DFT results

[DFT (PBEsol)] Zr2VAl3 (R-3m), +1.2% uniaxial strain along [0001]: density of electronic states g(E) within roughly 0.2 eV on either side of the Fermi level = 0.999 states/eV per atom, spin polarisation near the Fermi level = -3.07 %, maximum local spin moment = 0.264 μ_B, strain-induced change in total energy = 1.468 meV atom⁻¹, uniaxial stress σ (positive in tension) = 2.396 GPa